Simulation summary

- InGaAlN₃ (P3m1): SCAN (remark: doubtful) directional harmonic mean hole mass ⟨1/m_h*⟩⁻¹ 0.449 m₀
- Nb₄Fe₄Ru₄Al₃Ga (P4̄3m): r2SCAN mean atomic volume 13.7 A^3/atom
- AgFeO₂ (P6₃/mmc), spins parallel: WC magnetic moment 0.26 μB/atom
- Mg₃Hg₃Se₅Te (P3m1): HSE06 E_f -0.82 eV per atom